AM05 gives an In-for-Si substitution in trigonal Mg2SiO4 (space group P-3m1, No. 164) (1 of 6 replaced) (remark: doubtful: it includes the strain energy of another functional's geometry) a substitution energy of 7.45 eV. r2SCAN-L gives TiW5PtAl (space group Pmm2) an electronic density of states near the Fermi level (within about 0.4 eV) of 0.888 states/eV per atom. LDA predicts that the (11-20) surface of trigonal ScPd2AgGa2 (space group P-3m1, No. 164) (slab thickness = 8.8 Å) (remark: doubtful: it includes the strain energy of another functional's geometry) has an E_surf of 1.65 J/m2. TM predicts that In substituting for Ge in Ta6AlGe (space group Pm-3) (1 in 4) has an electronic density of states near the Fermi level (within about 0.4 eV) of 1.045 states/eV per atom. r2SCAN+D3(BJ)-ATM predicts that the neutral Cu vacancy (next to 4 Cu, 4 Mg and 4 Pd) in orthorhombic Mg2Pd3Cu3 (space group Pmmm, No. 47) (32-atom host supercell) has an electronic density of states near the Fermi level (within about 0.4 eV) of 0.258 states/eV per atom. GGA-PBEsol gives orthorhombic ZrRuGe (space group Pnma, No. 62) a volume of 16.5 Å³ per atom. GGA-PBEsol predicts that a Ga-for-Zn substitution in hexagonal SrZn2 (space group P6/mmm, No. 191) (1 of 24 replaced) has a substitution energy of -0.46 eV. r²SCAN predicts that the (100) surface of tetragonal RhSn4 (space group P4/nbm, No. 125) (slab thickness = 12.6 Å) has an average nearest-neighbour interatomic distance of 2.657 Å, a height difference between the highest and lowest nuclei in the film of 11.89 Å and a minimum interatomic distance of 2.577 Å. HSE12s gives the (101) surface of Ti4CrGe3 (space group I4/mcm) (4.4 Å film) an electronic density of states near the Fermi level (within about 0.2 eV) of 0.500 states/eV per atom. HISS gives the (10-10) surface of hexagonal In2AlAs3 (space group P63mc, No. 186) (slab thickness = 10.9 Å) a calculated direct gap Eg,dir of 1.737 eV. r²SCAN gives the (001) surface of monoclinic TiNbSi4 (space group C2/m, No. 12) (slab thickness = 14.3 Å) an electronic density of states near the Fermi level (within about 0.2 eV) of 0.444 states/eV per atom. HSE gives rhombohedral ZnMn2SnO6 (space group R3, No. 146) a calculated E_gap (HOMO-LUMO) of 1.181 eV and a largest single-site spin moment (m_max) of 4.221 μ_B. PET-OMat-S (machine-learned potential) predicts that the (10-10) surface of Y3PdIn2Al3 (space group P-62m) (12.3 Å film) has an E_surf of 0.97 J/m2. HSE gives N substituting for O in Y3ScO (space group R-3m) (1 in 7) an electronic density of states near the Fermi level (within about 0.4 eV) of 1.008 states/eV per atom. HSE gives a neutral O vacancy (site 2 of 3) in ScVP2O8 (space group C2/m) (36-atom cell) a calculated widest band gap in the vicinity of the Fermi level of 3.039 eV, a calculated E_gap (HOMO-LUMO) of 3.039 eV, a cell spin magnetic moment of 6 μ_B and a largest single-site spin moment (m_max) of 1.638 μ_B. SevenNet-0 (machine-learned potential) predicts that CaLa2RhS5O (space group P1) has a Debye characteristic temperature from elastic data of 249.9 K.